First-principles data

With HISS, we obtain for an aluminum-on-silicon substitution in CGe8Si (Imm2) (1-in-5 replacement) a density of states within about 0.4 eV of the Fermi level of 0.079 states/eV per atom.

Calculations on a gallium-on-tin substitution in Au2PtSn3 (R-3c) (1-in-12 replacement) with HSE03 yield a density of states within about 0.4 eV of the Fermi level of 0.317 states/eV per atom.

Calculations on Nb13W3 (Amm2) with r²SCAN yield a density of states within about 0.4 eV of the Fermi level of 1.135 states/eV per atom.

With HSE03, we obtain for a mercury-on-aluminum substitution in AlCu4 (P213) (1-in-8 replacement) a density of states within about 0.4 eV of the Fermi level of 0.245 states/eV per atom.

Calculations on PdPt2Zn4 (I4/mmm) with HSE12 yield a density of states within about 0.4 eV of the Fermi level of 0.188 states/eV per atom.

Calculations on a neutral zinc-on-silver antisite defect in AgZn5 (P-62m) (36-atom supercell) with r²SCAN (remark: doubtful) yield a density of states within about 0.4 eV of the Fermi level of 0.196 states/eV per atom.

With GGA-PBEsol, we obtain for Ge3Si2Sn (Cmc21) a density of states within about 0.4 eV of the Fermi level of 0.136 states/eV per atom.

Calculations on a lead-on-gallium substitution (site 2 of 3) in GaMn (R-3m) (1-in-13 replacement) with HSE12s yield a density of states within about 0.4 eV of the Fermi level of 0.415 states/eV per atom, a spin polarisation near the Fermi level of -25.85 % and a largest spin moment on one atom of 4.103 μB.

With HSE, we obtain for a neutral indium-on-silver antisite defect (10-fold site) in Ag12In6Sn (R-3) (38-atom supercell) a density of states within about 0.4 eV of the Fermi level of 0.241 states/eV per atom.

With BEEF-vdW, we obtain for Au5In (P2/m) a density of states within about 0.4 eV of the Fermi level of 0.303 states/eV per atom.

Calculations on C5NbSi3Ta (P3m1) with HSE yield a density of states within about 0.4 eV of the Fermi level of 0.241 states/eV per atom.

With r²SCAN, we obtain for a neutral Cr interstitial in TiCrC (R3m) (36-atom cell) a density of states within about 0.4 eV of the Fermi level of 0.765 states/eV per atom.

With TASK, we obtain for Cu substituting for Pd (next to 8 Pd and 4 W) in WPd7 (I4/mmm) (14.3% Cu) a density of states within about 0.4 eV of the Fermi level of 0.831 states/eV per atom.

Calculations on a neutral vacant mercury site in HgSnSr (Cmc21) (24-atom supercell) with vdW-DF3-opt1 yield a density of states within about 0.4 eV of the Fermi level of 0.324 states/eV per atom.

Calculations on a zinc-on-arsenic substitution in AsLa2Pt3 (Fmmm) (1-in-6 replacement) with r2SCAN+D3(BJ)-ATM yield a density of states within about 0.4 eV of the Fermi level of 0.476 states/eV per atom.

With HSE, we obtain for a bismuth-on-strontium substitution in Cu2O3Sr (Cmmm) (1-in-6 replacement) a density of states within about 0.4 eV of the Fermi level of 0.258 states/eV per atom.

With LDA, we obtain for a tin-on-silicon substitution (next to 1 C) in CGeSi6 (Amm2) (1-in-24 replacement) a density of states within about 0.4 eV of the Fermi level of 0.119 states/eV per atom.

With HSE, we obtain for a nitrogen-on-oxygen substitution (site 4 of 4) in Co3H2K2O10V2 (C2/m) (1-in-20 replacement) (remark: doubtful: the cell isn't fully relaxed) a density of states within about 0.4 eV of the Fermi level of 0.000 states/eV per atom, a net spin moment of the cell of 17 μB and a largest spin moment on one atom of 2.696 μB.

With GGA-PBEsol, we obtain for Ta substituting for Ti in TiWPt2Si4 (P4/mmm) (1 in 4) a density of states within about 0.4 eV of the Fermi level of 0.487 states/eV per atom.

With LDA, we obtain for an yttrium-on-calcium substitution in Ag2Ca (Imma) (1-in-8 replacement) a density of states within about 0.4 eV of the Fermi level of 0.458 states/eV per atom.

With r2SCAN+D3(BJ), we obtain for a neutral vacant palladium site in F6HPd (C2/m) (32-atom supercell) a density of states within about 0.4 eV of the Fermi level of 0.842 states/eV per atom.

Calculations on Pt substituting for Pd (site 3 of 5) in WPd12Sn3 (P4/mmm) (4.17% Pt) with r²SCAN yield a density of states within about 0.4 eV of the Fermi level of 0.495 states/eV per atom.

Calculations on IrMg6 (Cmcm) with optB88-vdW yield a density of states within about 0.4 eV of the Fermi level of 0.450 states/eV per atom.

With r²SCAN, we obtain for a mercury-on-aluminum substitution (next to 4 Cu) in Al5CoCu3 (C2) (1-in-20 replacement) a density of states within about 0.4 eV of the Fermi level of 0.390 states/eV per atom, a spin polarisation near the Fermi level of -18.28 %, a net spin moment of the cell of 6.171 μB and a largest spin moment on one atom of 1.760 μB.